V₃Na₂F₈ (C2/m, monoclinic)
functional: r²SCAN+U shifted to the HSE06 gap
refractive index at 589 nm normal to the bc plane: 1.45
b-axis refractive index at 589 nm: 1.49
real part of the refractive index for E ∥ c at 589 nm: 1.49

CuSr₂Cl₆ (P2₁/c, monoclinic)
functional: r²SCAN+rVV10 shifted to the HSE06 gap
b-axis refractive index at 589 nm: 1.79
n (λ = 589 nm, E at 21° to a): 1.83
RI at 589 nm (13° from the c axis): 1.90

CePbK₂S₄ (P2/m, monoclinic)
functional: r²SCAN+rVV10 shifted to the HSE06 gap
refractive index at 589 nm approximately along c*: 2.38
b-axis refractive index at 589 nm: 2.87
n (λ = 589 nm, E at 5° to a): 3.33

C17H20AlNS (P-1)
functional: r²SCAN+rVV10 shifted to the HSE06 gap
RI at 589 nm (58° from the c axis): 1.61
n (λ = 589 nm, E at 27° to a): 1.88
real part of the refractive index at 589 nm with the electric field 24° off the b axis: 2.16

BiPbS₂F (P4/nmm, tetragonal)
functional: r²SCAN shifted to the HSE06 gap with spin–orbit coupling
n(E ⊥ c) at 589 nm: 4.65
real part of the refractive index for E ∥ c at 589 nm: 3.25

TlGdC₂O₆ (C2/c, monoclinic)
functional: r²SCAN shifted to the HSE06 gap
RI at 589 nm (20° from the c axis): 1.72
b-axis refractive index at 589 nm: 1.81
n (λ = 589 nm, E at 42° to a): 1.85

NiCrV4O12 (P1)
functional: r²SCAN+U shifted to the HSE06 gap
n (λ = 589 nm, E at 36° to a): 2.21
real part of the refractive index at 589 nm with the electric field 19° off the b axis: 2.33
RI at 589 nm (11° from the c axis): 2.59

Sr2HgSbAs (Cmc21)
functional: r²SCAN shifted to the HSE06 gap with spin–orbit coupling
n (E ∥ a, λ = 589 nm): 4.20
b-axis refractive index at 589 nm: 3.58
real part of the refractive index for E ∥ c at 589 nm: 4.01

MoMgNaF₆ (P3̄1c, trigonal)
functional: r²SCAN+U shifted to the HSE06 gap
n(E ⊥ c) at 589 nm: 1.51
real part of the refractive index for E ∥ c at 589 nm: 1.47

CoGeS (P2₁, monoclinic)
functional: r²SCAN shifted to the HSE06 gap
RI at 589 nm (7° from the c axis): 4.45
principal refractive index at 589 nm (axis close to the bc-plane normal): 4.59
b-axis refractive index at 589 nm: 4.99

Sr₄B₂O₈ (P1̄, triclinic)
functional: r²SCAN shifted to the HSE06 gap
n (λ = 589 nm, E at 8° to a): 1.63
RI at 589 nm (20° from the c axis): 1.68
real part of the refractive index at 589 nm with the electric field 52° off the b axis: 1.72

PaTl₂NaSe₄ (P2/m, monoclinic)
functional: r²SCAN+rVV10 shifted to the HSE06 gap
n (λ = 589 nm, E at 28° to a): 2.77
b-axis refractive index at 589 nm: 2.97
RI at 589 nm (11° from the c axis): 3.28